Task: estimate the GGA-PBE result for Sc<sub>4</sub>AlGaN<sub>6</sub> (space group C2/m) (remark: without LO-TO splitting).
Answer: maximum zone-center phonon frequency (no LO-TO splitting) 659 cm^-1

Task: estimate the GGA-PBE result for a sheet of CdPbO2 (remark: without LO-TO splitting).
Answer: maximum zone-center phonon frequency (no LO-TO splitting) 476 cm^-1